Calculated properties

SnS with Tl impurities at 10^16.3 cm⁻³, grown at 400 °C under conditions corresponding to 1 on a scale from anion-poor (0) to anion-rich (1) was studied in VASP (PBEsol with hybrid band edges) (remark: an upper limit), where its compensating charge density (log10 of the value in cm⁻³) equals 12.
Within VASP (PBEsol), 10^16.2 cm⁻³ Ga-doped silicon grown at a temperature of 450 °C (remark: an upper limit) is found to have a compensating charge density (log10 of the value in cm⁻³) of 12.
SnS with Na impurities at 10^18.46 cm⁻³, grown at 340 °C under conditions corresponding to 1 on a scale from anion-poor (0) to anion-rich (1) was studied in our DFT code (r2SCAN) (remark: an upper limit), where its compensating charge density (log10 of the value in cm⁻³) equals 12.
WSe₂ grown in a hydrogen ambient (10^−3.5 bar, 600 °C, anion share 0.6) with Nb at a doping level of 10^20.65 cm⁻³ and given a post-growth anneal at 600 °C was studied in our DFT code (r2SCAN) (remark: an upper limit), where its compensating charge density (log10 of the value in cm⁻³) equals 12.
Within our DFT code (r2SCAN), WS2, doped with 10^19.5 cm⁻³ Nb, grown at 1100 °C with anion share 0.85 (remark: an upper limit) is found to have a compensating charge density (log10 of the value in cm⁻³) of 12.
Within VASP (PBEsol with hybrid band edges), Cu₂O with Li impurities at 10^18.3 cm⁻³, grown at 630 °C under conditions corresponding to 0.8 on a scale from anion-poor (0) to anion-rich (1) is found to have a compensating charge density (log10 of the value in cm⁻³) of 18.19.
Within VASP (PBEsol), ZnTe–MgTe alloy (5% MgTe) doped with As to 10^18 cm⁻³, grown at 500 °C, anion share 0.25 and a hydrogen partial pressure of 10^−1 bar, with a post-growth anneal at 450 °C (remark: an upper limit) is found to have a compensating charge density (log10 of the value in cm⁻³) of 12.
Within our DFT code (r2SCAN), 10^20 cm⁻³ Ga-doped germanium grown at a temperature of 700 °C (remark: an upper limit) is found to have a compensating charge density (log10 of the value in cm⁻³) of 12.
diamond (C), doped with 10^19 cm⁻³ B, grown at 1400 °C was studied in VASP (PBEsol) (remark: an upper limit), where its compensating charge density (log10 of the value in cm⁻³) equals 12.
Within our DFT code (r2SCAN), GeO₂ grown in a hydrogen ambient (10^0 bar, 1010 °C, anion share 1) with Al at a doping level of 10^15 cm⁻³ and given a post-growth anneal at 1000 °C (remark: hydrogen from H2 or its compound with the anion, whichever gives it the lower chemical potential; an upper limit) is found to have a compensating charge density (log10 of the value in cm⁻³) of 12.
Ge, doped with 10^20.07 cm⁻³ Al, grown at 850 °C was studied in VASP (PBEsol) (remark: an upper limit), where its compensating charge density (log10 of the value in cm⁻³) equals 12.
Within our DFT code (r2SCAN), GaAs with Mg impurities at 10^16.7 cm⁻³, grown at 520 °C under conditions corresponding to 0.6 on a scale from anion-poor (0) to anion-rich (1) (remark: an upper limit) is found to have a compensating charge density (log10 of the value in cm⁻³) of 12.
GaAs, doped with 10^20.7 cm⁻³ Zn and 10^20.7 cm⁻³ Sb, grown at 1000 °C with anion share 0.7 and 10^−1.5 bar of hydrogen, annealed at 425 °C was studied in our DFT code (r2SCAN), where its compensating charge density (log10 of the value in cm⁻³) equals 19.15, its log₁₀ solid solubility (cm⁻³) equals 20.86 and its supersaturation (μ − μ_sat) equals -0.0353 eV.
SnSe with Na impurities at 10^18.1 cm⁻³, grown at 200 °C under conditions corresponding to 1 on a scale from anion-poor (0) to anion-rich (1) was studied in our DFT code (r2SCAN) (remark: an upper limit), where its compensating charge density (log10 of the value in cm⁻³) equals 12.
Within our DFT code (r2SCAN), SnO, doped with 10^19.7 cm⁻³ Na, grown at 250 °C with anion share 1 (remark: an upper limit) is found to have a compensating charge density (log10 of the value in cm⁻³) of 12.
Within HSE (33% exact exchange) defect energies in mass action, GaAs with Zn impurities at 10^17 cm⁻³, grown at 700 °C under conditions corresponding to 0.4 on a scale from anion-poor (0) to anion-rich (1) (remark: an upper limit) is found to have a compensating charge density (log10 of the value in cm⁻³) of 12.
Si with 28% Ge, doped with 10^20 cm⁻³ B, grown at 800 °C was studied in our DFT code (r2SCAN) (remark: an upper limit), where its compensating charge density (log10 of the value in cm⁻³) equals 12.
Within VASP (PBEsol), CuAlO₂ (dopant: Mg, doping density: 10^17.5/cm³, growth: 1100 °C at anion share 0.6 and Cu share 1) is found to have a compensating charge density (log10 of the value in cm⁻³) of 15.46.
10^18.6 cm⁻³ B-doped silicon grown at a temperature of 1125 °C was studied in our DFT code (r2SCAN) (remark: an upper limit), where its compensating charge density (log10 of the value in cm⁻³) equals 12.
Within HSE with exchange set by host (25% Si, 33% Ge), Si_(1−x)Ge_x (x = 5%) doped with 10^16.1 cm⁻³ In and grown at 580 °C (remark: an upper limit) is found to have a compensating charge density (log10 of the value in cm⁻³) of 12.
Within VASP (PBEsol), MoTe₂ with Sb impurities at 10^15.8 cm⁻³, grown at 800 °C under conditions corresponding to 0 on a scale from anion-poor (0) to anion-rich (1) (remark: an upper limit) is found to have a compensating charge density (log10 of the value in cm⁻³) of 12.
Within VASP (PBEsol with hybrid band edges), BAs with Be impurities at 10^18 cm⁻³, grown at 900 °C under conditions corresponding to 1 on a scale from anion-poor (0) to anion-rich (1) (remark: an upper limit) is found to have a compensating charge density (log10 of the value in cm⁻³) of 12.
Ge_(1−x)Si_x (x = 10%) doped with 10^19.2 cm⁻³ Ga and grown at 900 °C was studied in VASP (PBEsol with hybrid band edges) (remark: an upper limit), where its compensating charge density (log10 of the value in cm⁻³) equals 12.
Within our DFT code (r2SCAN), GaSb with 45% GaAs, doped with 10^17.8 cm⁻³ Zn, grown at 700 °C with anion share 0.5 and 10^−1 bar of hydrogen, annealed at 450 °C (remark: an upper limit) is found to have a compensating charge density (log10 of the value in cm⁻³) of 12.